Simulation summary

Task: estimate the rev-vdW-DF2 result for the reaction Al(N(CH3)2)2(dmap)* → Al(N(CH3)2)2* + dmap* on Al-terminated Ni2Al3(10-11) (dmap: 1-dimethylamino-2-propoxide) (remark: the barrier may be too low, as DFT didn't follow the whole path).
Answer: Al-O bond length in the transition state (breaking bond) 3.19 Å, magnitude of the TS imaginary frequency with the slab atoms held fixed 41 cm⁻¹, net QTAIM charge on the adsorbate in the transition state -1.66 e and ZPE difference between transition state and initial state -0.02 eV